Q: What does PBEsol give for the (1 0 0) surface of niobium pentoxide (Nb$_2$O$_5$) in No. 59 (film 9.5 angstroms in thickness)?
A: The mean nearest-neighbor separation is 1.858 angstrom, the slab thickness between the outermost nuclei is 8.539 angstrom and the closest atom–atom distance is 1.780 angstrom.

Task: estimate the PBE result for the (1 0 1) surface of ordered Sr$_{0.5}$Ba$_{0.5}$H$_2$ in No. 123 (film 3.5 angstroms in thickness).
Answer: surface formation energy 0.30 J m⁻²

Task: estimate the PET-MAD-S 1.6 (machine-learned potential) result for the (1 0 0) surface of IrPtSi$_2$ in No. 31 (film 5.3 angstroms in thickness).
Answer: surface formation energy 1.97 J m⁻²

Q: What does PBEsol give for a 2D slab of aluminum nitride (AlN)?
A: The unit cell dimension a is 3.114 angstrom and the vertical height h between the lowest and highest atoms is 0.000 angstrom.